compound; space group; theory; calculated electronic band gap [eV]
triclinic tantalum niobium oxide (TaNbO5); P1; DFT (r2SCAN); 3.14